Computed values

SevenNet-0 (machine-learned potential) gives TaPd [Pm-3m] a volume of 17.1 Å³ per atom.
PBEsol predicts that TlLiHgTe2 [I-4m2] has a density of 7.775 g/cm³, a mean distance to the nearest neighbour of 3.009 Å, a lattice constant a of 4.407 Å, a lattice constant c of 14.67 Å and a mean distance from the Tl site to its 8 nearest neighbours of 3.625 Å.
r2SCAN+D3(BJ) predicts that copper(I) telluride [P2_1/c] has a shortest distance from Cu to another atom of 2.558 Å.
r2SCAN+rVV10 predicts that SnP4S7 [P-3m1] has a density of 3.514 g/cm³, a mean distance to the nearest neighbour of 2.446 Å, a lattice constant a of 3.364 Å, a lattice constant c of 22.51 Å and a mean distance from the P site to its 6 nearest neighbours of 2.408 Å.
rev-vdW-DF2 predicts that Ti3PtS6Se2 [P3m1] has a density of states within about 0.4 eV of the Fermi level of 0.330 states/eV per atom.
PBEsol predicts that CrCo2 [Cm] has a mean distance from the Co site to its 12 nearest neighbours of 2.439 Å.
HSE06 gives silver tetracyanoborate [P-43m] a calculated band gap of 6.07 eV.
PET-OMat-S (machine-learned potential) predicts that LuNiF5 [C2/c] has a volume of 14.0 Å³ per atom.